When a magnesium dopant on a hafnium site next to an interstitial hydrogen atom in ferroelectric orthorhombic hafnium oxide (charge -1, C1 symmetry, local vibrational mode: the highest of 2, mainly a stretch of O-H) is calculated with r2SCAN, the anharmonic fundamental wavenumber (along this mode alone) is 3478 cm-1, the anharmonic first-overtone wavenumber is 6782 cm-1, the anharmonic fundamental wavenumber (with D in place of H) is 2562 cm-1, the anharmonic H/D wavenumber ratio is 1.357 and the anharmonic change of the wavenumber (from the harmonic one) is -4.6 %.